Computed values

crystal	case	theory	remark	substitutional energy with respect to bulk beryllium and bulk tantalum [eV]
Be atom occupying an Ta site in amorphous Ta₂N	mean over sites	PBEsol on r2SCAN geometries	not checked against measurements; a learned potential made the glass	0.86